## rutile stannic oxide (No. 136), Mo substituting for Sn, charge +1, spin 1/2, about D2h symmetry, nucleus: Mo with 6 O at 1.94 to 1.99 Å, part of the defect and with the most spin
hybrid DFT (HSE06) results
remark: transition-metal guests' couplings missed their lab check; the orbital term is left out, and may be large
⁹⁵Mo principal hyperfine coupling constant of smallest magnitude: 23.2 MHz
intermediate-magnitude principal value of the ⁹⁵Mo hyperfine tensor: 36.9 MHz
⁹⁵Mo hyperfine A-tensor eigenvalue with the largest absolute value: 133 MHz
core-polarization contribution to the isotropic ⁹⁵Mo hyperfine constant: 19.1 MHz